First-principles data

Mn6CoIr2 (space group C2/m) / DFT-r2SCAN / magnetic moment: 0.00 μB/atom
Li3AlS2 (space group P3m1) / DFT-r2SCAN / magnetic moment: 0.00 μB/atom
Nb2MoO7 (space group P1) / r2SCAN+rVV10 / magnetic moment: 0.01 μB/atom
Pt3Si (space group I4/mcm) / DFT-r2SCAN / magnetic moment: 0.00 μB/atom
Cr2CoP3 (space group Pnma) / DFT-r2SCAN / magnetic moment: 0.00 μB/atom
ruthenium iridium oxide RuIrO3 (space group No. 14) / DFT-r2SCAN / magnetic moment: 0.00 μB/atom
zinc beryllium molybdenum nitride ZnBe3Mo4N8 (space group No. 160) / DFT-r2SCAN / magnetic moment: 0.00 μB/atom
platinum gallium telluride Pt2Ga2Te5 (space group No. 164) / r2SCAN+rVV10 / magnetic moment: 0.00 μB/atom
Na2Li2Mn2P2S (space group I4mm) / DFT-r2SCAN / magnetic moment: 0.00 μB/atom
Cr3Ta7O19 (space group Pm) / DFT-r2SCAN / magnetic moment: 0.00 μB/atom
Tl2Sn2S3 (space group C2/c) / r2SCAN+rVV10 / magnetic moment: 0.00 μB/atom
sodium strontium iodide NaSrI3 (space group No. 148) / DFT-r2SCAN / magnetic moment: 0.00 μB/atom
CPN3 (space group No. 62) / r2SCAN+rVV10 / magnetic moment: 0.00 μB/atom
strontium zirconium oxide SrZr2O5 (space group No. 12) / DFT-r2SCAN / magnetic moment: 0.00 μB/atom
tungsten sulfide W2S5 (space group No. 38) / r2SCAN+rVV10 (remark: the magnetic order is undecided) / magnetic moment: 0.00 μB/atom
Cd6BeNiCr16S32 (space group No. 8) / DFT-r2SCAN / magnetic moment: 0.82 μB/atom
orthorhombic OsB2 / DFT-r2SCAN / magnetic moment: 0.00 μB/atom
intermetallic Th2Rh2Ga (space group No. 71) / DFT-r2SCAN / magnetic moment: 0.00 μB/atom
BaPdO2 (space group Cmcm) / DFT-r2SCAN / magnetic moment: 0.00 μB/atom
cobalt indium iridium sulfide CoInIrS4 (space group No. 91) / r2SCAN+rVV10 / magnetic moment: 0.00 μB/atom
V2SiSe5 (space group No. 166) / r2SCAN+rVV10 (remark: the magnetic order is undecided) / magnetic moment: 0.50 μB/atom
tungsten gallium silicide WGaSi (space group No. 153) / DFT-r2SCAN / magnetic moment: 0.00 μB/atom
Cu24Fe2O15 (space group C2) / r2SCAN+U / magnetic moment: 0.00 μB/atom
Na3ZnMn2FeSc3O10 (space group No. 8) / DFT-r2SCAN / magnetic moment: 0.00 μB/atom
FeRhO2(SO4) (space group C2) / r2SCAN+U+rVV10 / magnetic moment: 0.00 μB/atom
ordered Hf0.5Ti0.5B2 (space group No. 191) / DFT-r2SCAN / magnetic moment: 0.00 μB/atom
yttrium boride Y5B (space group No. 14) / DFT-r2SCAN (remark: the magnetic order is undecided) / magnetic moment: 0.11 μB/atom
LuIrO4 (space group P21/c) / DFT-HSE06 / magnetic moment: 0.00 μB/atom
VS2F (space group No. 63) / r2SCAN+rVV10 / magnetic moment: 0.00 μB/atom
bismuth gallium oxide BiGa2O5 (space group No. 7) / r2SCAN+rVV10 / magnetic moment: 0.00 μB/atom
nickel molybdenum sulfide Ni2MoS5 (space group No. 156) / r2SCAN+rVV10 (remark: the magnetic order is undecided) / magnetic moment: 0.04 μB/atom
manganese germanide Mn7Ge3 (space group No. 139) / r2SCAN+rVV10 / magnetic moment: 0.00 μB/atom